compound & symmetry & theory & ħω_ph at 50% of cumulative ρ(77 K) [meV] \\
\hline
NaCl-type scandium monobismuthide & - & DFT-r2SCAN & 9.8 \\
SrMg12 & I4/mmm & DFT-r2SCAN & 15 \\
Sb2AsTe & R-3m & PBEsol with spin–orbit coupling & 9.2 \\
CaC2-type lutetium dicarbide & - & DFT-r2SCAN & 10 \\